Simulation summary

Formula, Symmetry, System, Method, Remark, Strain along the (110) plane normal [%]
zircon-type ScVO4, I41/amd, -1.5% biaxial strain in the (110) plane, HSE06 hybrid DFT, -, 1.806
Sr4Hf3O10, I4/mmm, -0.5% biaxial strain in the (110) plane, r2SCAN meta-GGA, -, 0.357
Nb7Sn, I4/mmm, +2.4% equibiaxial strain in (110), r2SCAN meta-GGA, -, -2.884
pentaniobium trisilicide, I4/mcm, -3.6% equibiaxial strain in (110), r2SCAN meta-GGA, -, 2.504
UPd5Al2, I4/mmm, +2.25% equibiaxial strain in (110), DFT (PBEsol), -, -2.274
Co5Pd, P4/mmm, +3% biaxial strain in the (110) plane, DFT (PBEsol), -, -3.609
Nb3Ni4, I4/mmm, +0.75% equibiaxial strain in (110), r2SCAN meta-GGA, -, -0.637
K2NaGeOF5, I4mm, +2.25% equibiaxial strain in (110), HSE06 hybrid DFT, -, -1.168
HfFeAl5, P4/mmm, -1.2% equibiaxial strain in (110), r2SCAN meta-GGA, -, 0.835
NpPd2Si2, I4/mmm, +3.6% equibiaxial strain in (110), DFT (PBEsol), not the ground state, -3.420
σ-Ta2Al, P42/mnm, +3.6% equibiaxial strain in (110), r2SCAN meta-GGA, -, -2.467
chalcopyrite-type zinc silicon phosphide, -, -0.8% equibiaxial strain in (110), HSE06 hybrid DFT, -, 0.467